Calculated properties

Ir₂NiGa [P4/mmm] / r²SCAN / elastic constant C13 241.5 GPa / elastic constant C33 338.6 GPa / elastic constant C44 173.5 GPa / polycrystalline Poisson's ratio ν (Hill average) 0.340 / longitudinal acoustic velocity (polycrystalline average) 4.978 km s⁻¹ / polycrystalline transverse sound velocity 2.451 km s⁻¹
KGeP [P3m1] / PBEsol / elastic constant C13 18.91 GPa / elastic constant C33 58.54 GPa / elastic constant C44 19.16 GPa / polycrystalline Poisson's ratio ν (Hill average) 0.246 / longitudinal acoustic velocity (polycrystalline average) 4.673 km s⁻¹ / polycrystalline transverse sound velocity 2.711 km s⁻¹
Sr₃Bi₂O₄Te₂ [R3̄m] / HSE06+D3(BJ) / elastic constant C13 36.10 GPa / elastic constant C33 85.46 GPa / elastic constant C44 30.36 GPa / polycrystalline Poisson's ratio ν (Hill average) 0.295 / longitudinal acoustic velocity (polycrystalline average) 3.775 km s⁻¹ / polycrystalline transverse sound velocity 2.037 km s⁻¹
Ba₂Eu₂InGa₃Al₄ [I4mm] / PBEsol / elastic constant C13 25.60 GPa / elastic constant C33 43.45 GPa / elastic constant C44 20.65 GPa / maximum atom-resolved spin moment 6.847 μ_B / polycrystalline Poisson's ratio ν (Hill average) 0.229 / longitudinal acoustic velocity (polycrystalline average) 3.496 km s⁻¹
B₂NP [P4̄m2] / GFN1-xTB (tight binding) / elastic constant C13 137.3 GPa / elastic constant C33 456.4 GPa / elastic constant C44 216.5 GPa / polycrystalline Poisson's ratio ν (Hill average) 0.186 / Vickers hardness (empirical model) 28.93 GPa / longitudinal acoustic velocity (polycrystalline average) 12.55 km s⁻¹
BaPbSe₂ [R3̄m] / PBEsol / elastic constant C13 37.63 GPa / elastic constant C33 67.23 GPa / elastic constant C44 37.83 GPa / polycrystalline Poisson's ratio ν (Hill average) 0.280 / longitudinal acoustic velocity (polycrystalline average) 3.450 km s⁻¹ / polycrystalline transverse sound velocity 1.906 km s⁻¹
MgCdZnTe3 [P63mc] / PBEsol / elastic constant C13 27.19 GPa / elastic constant C33 75.25 GPa / elastic constant C44 11.85 GPa / polycrystalline Poisson's ratio ν (Hill average) 0.342 / longitudinal acoustic velocity (polycrystalline average) 3.455 km s⁻¹ / polycrystalline transverse sound velocity 1.695 km s⁻¹
Ti₂NiAu [P4mm] / HSEsol / elastic constant C13 147.4 GPa / elastic constant C33 228.4 GPa / elastic constant C44 103.4 GPa / polycrystalline Poisson's ratio ν (Hill average) 0.318 / longitudinal acoustic velocity (polycrystalline average) 5.188 km s⁻¹ / polycrystalline transverse sound velocity 2.679 km s⁻¹
Ba2ScO3Cl [P4/nmm] / PBEsol / elastic constant C13 42.01 GPa / elastic constant C33 94.77 GPa / elastic constant C44 29.71 GPa / polycrystalline Poisson's ratio ν (Hill average) 0.274 / longitudinal acoustic velocity (polycrystalline average) 4.875 km s⁻¹ / polycrystalline transverse sound velocity 2.720 km s⁻¹
CaAg₂Ge [R3̄m] / HSE06 / elastic constant C13 24.57 GPa / elastic constant C33 37.70 GPa / elastic constant C44 14.29 GPa / polycrystalline Poisson's ratio ν (Hill average) 0.303 / longitudinal acoustic velocity (polycrystalline average) 3.340 km s⁻¹ / polycrystalline transverse sound velocity 1.774 km s⁻¹
AlGa5N6 [R3] / r²SCAN / elastic constant C13 97.56 GPa / elastic constant C33 397.2 GPa / elastic constant C44 99.64 GPa / polycrystalline Poisson's ratio ν (Hill average) 0.257 / Vickers hardness (empirical model) 17.46 GPa / longitudinal acoustic velocity (polycrystalline average) 7.911 km s⁻¹
Sr₂H₃Br [P3̄m1] / BLYP / elastic constant C13 13.11 GPa / elastic constant C33 58.83 GPa / elastic constant C44 17.16 GPa / polycrystalline Poisson's ratio ν (Hill average) 0.270 / longitudinal acoustic velocity (polycrystalline average) 3.846 km s⁻¹ / polycrystalline transverse sound velocity 2.160 km s⁻¹
Sc₂VZn [P4/mmm] / PBEsol (remark: not the ground state; doubtful) / elastic constant C13 79.91 GPa / elastic constant C33 124.8 GPa / elastic constant C44 69.43 GPa / polycrystalline Poisson's ratio ν (Hill average) 0.293 / longitudinal acoustic velocity (polycrystalline average) 5.473 km s⁻¹ / polycrystalline transverse sound velocity 2.960 km s⁻¹
SrPb₂SnTe₄ [P4/mmm] / HSE06 / elastic constant C13 7.55 GPa / elastic constant C33 102.2 GPa / elastic constant C44 12.86 GPa / polycrystalline Poisson's ratio ν (Hill average) 0.252 / longitudinal acoustic velocity (polycrystalline average) 3.261 km s⁻¹ / polycrystalline transverse sound velocity 1.877 km s⁻¹
BeHgMg2Se4 [R3m] / PBEsol / elastic constant C13 38.49 GPa / elastic constant C33 105.7 GPa / elastic constant C44 12.20 GPa / polycrystalline Poisson's ratio ν (Hill average) 0.363 / longitudinal acoustic velocity (polycrystalline average) 3.867 km s⁻¹ / polycrystalline transverse sound velocity 1.793 km s⁻¹
BaPb₂Te₃ [P3̄m1] / PBEsol / elastic constant C13 32.43 GPa / elastic constant C33 58.33 GPa / elastic constant C44 36.74 GPa / polycrystalline Poisson's ratio ν (Hill average) 0.269 / longitudinal acoustic velocity (polycrystalline average) 3.099 km s⁻¹ / polycrystalline transverse sound velocity 1.743 km s⁻¹
BaIrCuZn [R3m] / PBEsol / elastic constant C13 23.08 GPa / elastic constant C33 104.8 GPa / elastic constant C44 11.20 GPa / polycrystalline Poisson's ratio ν (Hill average) 0.334 / longitudinal acoustic velocity (polycrystalline average) 3.482 km s⁻¹ / polycrystalline transverse sound velocity 1.738 km s⁻¹
RbAsTe₂ [R3m] / PBEsol / elastic constant C13 20.65 GPa / elastic constant C33 57.51 GPa / elastic constant C44 18.53 GPa / polycrystalline Poisson's ratio ν (Hill average) 0.268 / longitudinal acoustic velocity (polycrystalline average) 3.251 km s⁻¹ / polycrystalline transverse sound velocity 1.831 km s⁻¹
Hf3Ni [P4/mmm] / PBEsol / elastic constant C13 102.3 GPa / elastic constant C33 172.5 GPa / elastic constant C44 69.63 GPa / unscreened plasma energy averaged over polarisation directions 4.125 eV / Drude ħω_p (ab-plane component) 4.175 eV / ωp ∥ c 4.023 eV
TiCo₄Ge₃ [I4/mmm] / PBEsol / elastic constant C13 162.9 GPa / elastic constant C33 218.7 GPa / elastic constant C44 41.42 GPa / maximum atom-resolved spin moment 0.695 μ_B / polycrystalline Poisson's ratio ν (Hill average) 0.420 / longitudinal acoustic velocity (polycrystalline average) 5.048 km s⁻¹
CaNiCu₂ [R3m] / PBEsol / elastic constant C13 21.81 GPa / elastic constant C33 100.8 GPa / elastic constant C44 14.91 GPa / polycrystalline Poisson's ratio ν (Hill average) 0.298 / longitudinal acoustic velocity (polycrystalline average) 4.596 km s⁻¹ / polycrystalline transverse sound velocity 2.467 km s⁻¹
Mg₃GeN₃ [R3̄] / PBEsol / elastic constant C13 20.18 GPa / elastic constant C33 115.4 GPa / elastic constant C44 50.08 GPa / polycrystalline Poisson's ratio ν (Hill average) 0.169 / longitudinal acoustic velocity (polycrystalline average) 6.573 km s⁻¹ / polycrystalline transverse sound velocity 4.150 km s⁻¹
TiIr₂In [I4/mmm] / PBEsol / elastic constant C13 187.4 GPa / elastic constant C33 344.4 GPa / elastic constant C44 114.5 GPa / ωp ∥ c 7.887 eV / product of resistivity and electron mean free path along the c direction 5.855 10⁻¹⁶ Ω m² / polycrystalline Poisson's ratio ν (Hill average) 0.311
RbNaCdTe₂ [I4̄m2] / PBEsol / elastic constant C13 9.99 GPa / elastic constant C33 30.07 GPa / elastic constant C44 4.87 GPa / polycrystalline Poisson's ratio ν (Hill average) 0.303 / longitudinal acoustic velocity (polycrystalline average) 2.511 km s⁻¹ / polycrystalline transverse sound velocity 1.334 km s⁻¹